Calculated properties

Calculations on Sn_Hf–Sr_Hf in monoclinic hafnium dioxide (charge -1, spin 1/2, about C1 symmetry, nucleus: Hf with 7 O at 2.04 to 2.21 Å, 2.17 Å from the atom with the most spin) with DD-PBE0 on HSE06 geometries (remark: this charge is never the stable one; the isotropic part lacks core polarization) yield a ¹⁷⁷Hf isotropic hyperfine parameter a_iso of -9.37 MHz and a dipolar ¹⁷⁷Hf hyperfine coupling constant T (A∥ = a_iso + 2T) of -0.48 MHz.